First-principles data

Within HSE06, a neutral vacant hafnium site (VHf) (site 2 of 3) in Sc3Hf5N8 (scandium hafnium nitride) in R-3m, rhombohedral (32-atom supercell, referenced to the pure elements) (remark: doubtful: it includes the strain energy of another functional's geometry) is found to have an E_form of 2.78 eV.
Within r²SCAN, a neutral vacant germanium site (VGe) in GeGa4Se7 in Pc, monoclinic (48-atom supercell, referenced to the pure elements) is found to have an E_form of 2.04 eV.
A neutral vacant aluminum site (VAl) (site 2 of 2) in GaAl3Sb4 (gallium aluminum antimonide) in I-42m, tetragonal (32-atom supercell, referenced to the pure elements) was studied in HSE06 (remark: doubtful: it includes the strain energy of another functional's geometry), where its E_form equals 3.28 eV.
Within PET-OMAD-S (machine-learned potential), a neutral vacant zinc site (VZn) in Ca-Cu-Zn compound Ca4Cu3Zn in Pmm2, orthorhombic (32-atom supercell, referenced to the pure elements) is found to have an E_form of 0.79 eV.
Within r²SCAN, a neutral vacant beryllium site (VBe) (site 2 of 3) in Be3HgZn2Te6 (beryllium mercury zinc telluride) in P3m1, trigonal (36-atom supercell, referenced to the pure elements) is found to have an E_form of 1.56 eV.
Within r²SCAN+D3(BJ)-ATM, a neutral vacant indium site (VIn) in Mg-In compound Mg7In in Fm-3m, cubic (Mg-rich environment, 64 atoms per supercell) (remark: doubtful) is found to have an E_form of 1.05 eV.
Within HSE06, a neutral Al-on-Ga antisite in GaAlS3 in R32 (40-atom cell, from the pure elements) (remark: doubtful: it includes the strain energy of another functional's geometry) is found to have an E_form of -1.44 eV.
Within SevenNet-l3i5 (machine-learned potential), a neutral vacant magnesium site (VMg) (site 2 of 3) in Mg3CdZn2Se6 (magnesium cadmium zinc selenide) in Cm, monoclinic (36-atom supercell, referenced to the pure elements) is found to have an E_form of 4.10 eV.